Simulation summary

crystal; space group; method; remark; energy of mixing from HfTa2Nb2C5 and HfMo2Nb2C5 in the Imm2 structure [meV/atom]
C5HfMoNb2Ta; Imm2; LAK; doubtful: it includes the strain energy of another functional's geometry; -4.453